Calculated properties

1. amorphous InGaZnO4 (a-InGaZnO4), In atom (neighbours O at 2.05, 2.08, 2.09, 2.11 and 2.30 Å; nearest metal Zn at 3.06 Å; 4.64 Å from the defect) at an O vacancy (charge +1; the missing O was bonded to 2 In, 1 Ga and 1 Zn; nearest metals In at 1.8 Å, In at 2.1 Å, Ga at 2.1 Å, Zn at 2.7 Å and In at 3.1 Å): r2SCAN meta-GGA (remark: a learned potential made the glass) net s spin on the atom (in its PAW sphere) 0.006 electrons, net p spin on the atom (in its PAW sphere) 0.005 electrons, net d spin on the atom (in its PAW sphere) 0.002 electrons